Relaxed structures from a DFT study of one Zr atom on free-standing graphene with a divacancy rebuilt as three pentagons and three heptagons

They can include metastable forms and reference structures, such as a clean host or a free molecule. Learned potentials proposed many of the starting structures, and made any amorphous part.

A slab (C70Zr), relaxed in r2SCAN+rVV10:
71
Lattice="14.7285 0 0 -7.3642 12.7552 0 0 0 14" pbc="T T F"
C 1.5 0.016 6.181
C 14.719 0.012 6.191
C 3.768 0.707 6.215
C 6.22 0.711 6.239
C 2.451 1.224 6.229
C 4.981 1.414 6.238
C 6.086 7.751 6.248
C 6.061 9.143 6.221
C 8.481 9.378 6.208
C 4.866 9.844 6.232
C -2.458 9.949 6.249
C 7.17 10.047 6.168
C -5.001 10.098 6.203
C 5.077 11.243 6.238
C 0.082 11.344 6.246
C -2.393 11.359 6.225
C 6.597 11.464 6.186
C -4.925 11.568 6.153
C -3.587 12.076 6.2
C -1.147 12.055 6.235
C 8.707 0.711 6.259
C 11.251 0.72 6.273
C -0.753 1.303 6.28
C 7.454 1.416 6.255
C 9.955 1.417 6.275
C 12.472 1.499 6.291
C -0.172 2.703 6.289
C 2.369 2.659 6.252
C 4.912 2.811 6.253
C 7.393 2.835 6.268
C 9.848 2.846 6.291
C 12.249 2.903 6.308
C 1.114 3.37 6.271
C 3.622 3.432 6.255
C 6.144 3.532 6.264
C -1.276 3.598 6.307
C 8.61 3.553 6.285
C 11.031 3.597 6.308
C 1.157 4.842 6.274
C 3.627 4.863 6.261
C 6.123 4.942 6.269
C -1.268 4.999 6.304
C 8.583 4.984 6.29
C 11.012 5.025 6.311
C -0.026 5.648 6.286
C 2.393 5.569 6.264
C 4.861 5.6 6.263
C -2.496 5.729 6.308
C 7.35 5.677 6.277
C 9.783 5.74 6.3
C 2.409 7.007 6.261
C 4.86 7.019 6.256
C -0.019 7.074 6.278
C 7.34 7.102 6.267
C -2.5 7.152 6.293
C 9.76 7.178 6.29
C 3.636 7.723 6.254
C -1.245 7.813 6.279
C 1.21 7.768 6.265
C -3.734 7.89 6.286
C 8.522 7.893 6.274
C 3.647 9.148 6.25
C -1.229 9.227 6.261
C 1.232 9.199 6.258
C -3.734 9.321 6.263
C 0.021 9.922 6.254
C 2.471 9.906 6.254
C 2.579 11.334 6.253
C 1.337 12.045 6.252
C 3.876 12.032 6.254
Zr -6.473 11.224 7.847

A slab (C70Zr, net moment 2 μB), relaxed in r2SCAN+rVV10:
71
Lattice="14.7285 0 0 -7.3642 12.7552 0 0 0 14" pbc="T T F"
C -0.002 0 5.945
C 1.48 0 6.268
C 3.747 0.699 6.3
C 6.208 0.707 6.296
C 8.695 0.709 6.278
C 11.234 0.72 6.267
C 2.437 1.222 6.281
C 13.986 1.283 6.271
C 4.962 1.408 6.302
C 7.44 1.412 6.288
C 9.944 1.418 6.278
C 12.45 1.501 6.28
C -0.162 2.722 6.291
C 2.369 2.665 6.278
C 4.904 2.807 6.297
C 7.385 2.834 6.292
C 9.844 2.845 6.293
C 12.248 2.897 6.31
C 1.122 3.385 6.283
C 3.618 3.434 6.292
C 6.138 3.528 6.299
C -1.27 3.595 6.317
C 8.602 3.553 6.295
C 11.026 3.594 6.312
C 1.163 4.851 6.3
C 3.629 4.87 6.304
C 6.124 4.942 6.308
C -1.263 5.002 6.322
C 8.58 4.98 6.302
C 11.011 5.024 6.314
C 2.401 5.578 6.307
C 4.865 5.606 6.316
C -2.494 5.731 6.317
C -0.023 5.651 6.312
C 7.348 5.675 6.308
C 9.784 5.739 6.303
C 2.42 7.017 6.319
C 4.87 7.025 6.333
C -2.499 7.15 6.304
C -0.016 7.081 6.31
C 7.341 7.104 6.313
C 9.766 7.177 6.295
C 3.646 7.731 6.332
C -1.24 7.813 6.303
C 1.216 7.776 6.312
C 6.101 7.753 6.333
C -3.736 7.886 6.292
C 8.527 7.905 6.295
C -1.225 9.227 6.296
C 1.238 9.202 6.305
C 3.662 9.161 6.33
C 6.094 9.16 6.329
C -3.746 9.322 6.283
C 8.486 9.37 6.279
C -2.46 9.949 6.292
C 0.02 9.922 6.296
C 2.48 9.911 6.307
C 4.884 9.859 6.327
C 7.202 10.034 6.294
C -4.995 10.09 6.27
C -2.402 11.348 6.299
C 0.076 11.344 6.29
C 2.58 11.338 6.286
C 5.086 11.255 6.289
C -4.927 11.534 6.276
C 6.621 11.471 6.27
C -1.156 12.049 6.296
C 1.331 12.047 6.281
C 3.87 12.035 6.272
C -3.617 12.057 6.297
Zr 7.362 12.752 8.055

A slab (C70Zr), relaxed in r2SCAN+rVV10:
71
Lattice="14.7285 0 0 -7.3642 12.7552 0 0 0 14" pbc="T T F"
C 0.015 0 6.189
C 11.245 0.72 6.199
C -0.737 1.308 6.183
C 12.479 1.521 6.155
C -0.166 2.736 6.238
C 12.251 2.933 6.212
C -1.272 3.618 6.231
C 11.033 3.608 6.239
C 3.669 9.147 6.242
C 6.092 9.137 6.232
C 4.887 9.822 6.215
C 7.198 10.019 6.239
C 5.115 11.234 6.161
C 6.629 11.447 6.184
C 3.88 12.036 6.2
C 1.504 0 6.275
C 3.753 0.695 6.295
C 6.209 0.705 6.293
C 8.7 0.713 6.275
C 2.426 1.203 6.284
C 4.962 1.403 6.293
C 7.443 1.413 6.283
C 9.938 1.428 6.26
C 2.361 2.651 6.272
C 4.904 2.803 6.284
C 7.388 2.83 6.277
C 9.844 2.847 6.255
C 1.117 3.382 6.258
C 3.614 3.424 6.275
C 6.136 3.522 6.279
C 8.604 3.551 6.266
C 1.161 4.854 6.263
C 3.626 4.858 6.269
C 6.122 4.934 6.271
C -1.266 5.022 6.255
C 8.582 4.98 6.265
C 11.012 5.036 6.253
C 2.397 5.574 6.266
C 4.863 5.591 6.267
C -2.495 5.744 6.257
C -0.022 5.661 6.264
C 7.35 5.668 6.267
C 9.783 5.744 6.262
C 2.418 7.011 6.264
C 4.869 7.011 6.258
C -0.014 7.088 6.269
C 7.342 7.095 6.262
C -2.501 7.165 6.267
C 9.762 7.182 6.264
C 3.648 7.72 6.256
C 6.098 7.734 6.255
C -1.242 7.822 6.272
C 1.218 7.775 6.268
C -3.738 7.898 6.269
C 8.525 7.902 6.261
C -1.228 9.234 6.28
C 1.24 9.205 6.269
C -3.751 9.331 6.276
C 8.481 9.374 6.257
C 0.024 9.926 6.28
C 2.48 9.909 6.258
C -2.46 9.952 6.285
C -5.003 10.105 6.272
C 0.079 11.343 6.284
C 2.574 11.328 6.262
C -2.402 11.353 6.294
C -4.938 11.552 6.284
C 1.335 12.043 6.276
C -3.612 12.06 6.295
C -1.155 12.051 6.293
Zr 12.952 0.002 7.845

A slab (C70Zr, net moment 2 μB), relaxed in r2SCAN+rVV10:
71
Lattice="14.7285 0 0 -7.3642 12.7552 0 0 0 14" pbc="T T F"
Zr 7.997 11.657 6.228
C 1.192 0.75 7.213
C 7.439 9.807 7.21
C -4.857 11.217 7.224
C 6.124 12.096 7.231
C 3.676 0.657 7.373
C 13.47 0.722 7.388
C 2.436 1.388 7.357
C 0.003 1.453 7.383
C 8.628 9.104 7.376
C 6.195 9.168 7.355
C -4.839 9.835 7.379
C 4.955 9.9 7.377
C 4.945 11.337 7.368
C -3.678 11.975 7.361
C 4.894 1.361 7.505
C 2.461 2.806 7.516
C 6.17 7.75 7.513
C 3.737 9.196 7.509
C -2.437 11.286 7.517
C 3.705 12.025 7.525
C 6.137 0.659 7.568
C 8.595 0.671 7.646
C 11.051 0.685 7.594
C 7.363 1.371 7.633
C 12.261 1.416 7.571
C 0.007 2.845 7.567
C 4.909 2.787 7.565
C 1.245 3.529 7.587
C 3.692 3.507 7.571
C 6.137 3.492 7.629
C 3.702 4.927 7.614
C 6.148 4.909 7.637
C 2.483 5.648 7.641
C 4.929 5.63 7.612
C 4.939 7.049 7.571
C 7.386 7.027 7.581
C 2.494 7.064 7.632
C 8.625 7.712 7.559
C 3.722 7.769 7.567
C -3.63 9.14 7.561
C 1.268 9.185 7.635
C -2.419 9.872 7.585
C 0.036 9.885 7.644
C 2.494 9.897 7.572
C 0.022 11.3 7.619
C 2.48 11.309 7.58
C -1.213 12.002 7.574
C 1.245 12.012 7.621
C 9.819 1.385 7.667
C 7.367 2.787 7.661
C 9.824 2.795 7.719
C 12.276 2.822 7.68
C -1.219 3.536 7.679
C 8.593 3.496 7.713
C 11.054 3.513 7.744
C -1.206 4.937 7.744
C 1.254 4.944 7.662
C 8.601 4.911 7.714
C 0.03 5.645 7.718
C 7.378 5.612 7.657
C 9.837 5.619 7.739
C -2.423 7.044 7.74
C 9.851 7.021 7.671
C 0.038 7.06 7.714
C -3.645 7.734 7.671
C -1.193 7.762 7.716
C 1.264 7.769 7.662
C -1.188 9.171 7.662
C 11.066 4.923 7.772
C -2.435 5.633 7.772
